Calculated properties

NH4CrCl3 (space group Cc, no. 9)
functional: a study of an altermagnet's splitting in HSE06 (with r2SCAN+rVV10's k-mesh correction)
remark: from a coarse k-mesh
average altermagnetic spin splitting (HSE06): 0.112 eV

Ni2Ge3O12C2 (space group C2/m, no. 12)
functional: HSE06
average altermagnetic spin splitting (HSE06): 0.067 eV

UNiO4 (space group I41md, no. 109)
functional: HSE06
average altermagnetic spin splitting (HSE06): 0.057 eV

CoPd2F6 (space group P42/mnm)
functional: HSE06
average altermagnetic spin splitting (HSE06): 0.047 eV

TiMn2O6 (space group P42/mnm, no. 136)
functional: a test of r2SCAN's magnetic order (no splitting calculated)
remark: not an altermagnet
average altermagnetic spin splitting (HSE06): 0.000 eV

Cu2GeO4 (space group I41/a, no. 88)
functional: a test of r2SCAN+U's magnetic order (no splitting calculated)
remark: not an altermagnet
average altermagnetic spin splitting (HSE06): 0.000 eV

CrCl2 (space group I41/a)
functional: a test of r2SCAN+rVV10's magnetic order (no splitting calculated)
average altermagnetic spin splitting (HSE06): 0.000 eV

Nb2FeMnLaCa2SrO12 (space group Cc, no. 9)
functional: HSE06
average altermagnetic spin splitting (HSE06): 0.096 eV

MoFeBi2O7 (space group Cc, no. 9)
functional: HSE06
average altermagnetic spin splitting (HSE06): 0.192 eV

Ge2VO6 (space group C2/c, no. 15)
functional: a test of r2SCAN+U's magnetic order (no splitting calculated)
remark: not an altermagnet
average altermagnetic spin splitting (HSE06): 0.000 eV

CuZrO3 (space group Pnma)
functional: HSE06
average altermagnetic spin splitting (HSE06): 0.025 eV

rhombohedral CuLaO3
functional: HSE06
average altermagnetic spin splitting (HSE06): 0.041 eV

Ru2Ba5O10 (space group P63/mmc, no. 194)
functional: a test of r2SCAN's magnetic order (no splitting calculated)
remark: not an altermagnet
average altermagnetic spin splitting (HSE06): 0.000 eV

V3BrF7 (space group P42/mmc, no. 131)
functional: a test of r2SCAN+U's magnetic order (no splitting calculated)
remark: not an altermagnet
average altermagnetic spin splitting (HSE06): 0.000 eV

GeV2O5 (space group Fddd, no. 70)
functional: HSE06
average altermagnetic spin splitting (HSE06): 0.050 eV

ZrMnO4 (space group I41md, no. 109)
functional: a test of r2SCAN's magnetic order (no splitting calculated)
remark: not an altermagnet
average altermagnetic spin splitting (HSE06): 0.000 eV

Cm2ZrO5 (space group C2/c, no. 15)
functional: HSE06
average altermagnetic spin splitting (HSE06): 0.041 eV

Cr2PtRb2Te4 (space group Fmmm, no. 69)
functional: HSE06
average altermagnetic spin splitting (HSE06): 0.054 eV

V2AlO4 (space group I-4m2, no. 119)
functional: HSE06
average altermagnetic spin splitting (HSE06): 0.147 eV

Cu2SiO4 (space group I41/a)
functional: a test of r2SCAN's magnetic order (no splitting calculated)
average altermagnetic spin splitting (HSE06): 0.000 eV

FeVO5P (space group C2/c, no. 15)
functional: a test of r2SCAN+U's magnetic order (no splitting calculated)
remark: not an altermagnet
average altermagnetic spin splitting (HSE06): 0.000 eV

CoKO2 (space group Pna21, no. 33)
functional: HSE06
average altermagnetic spin splitting (HSE06): 0.021 eV

VFeO4 (space group I41md, no. 109)
functional: HSE06
average altermagnetic spin splitting (HSE06): 0.118 eV

MoFeO4 (space group P-421m, no. 113)
functional: a test of r2SCAN+U's magnetic order (no splitting calculated)
remark: not an altermagnet
average altermagnetic spin splitting (HSE06): 0.000 eV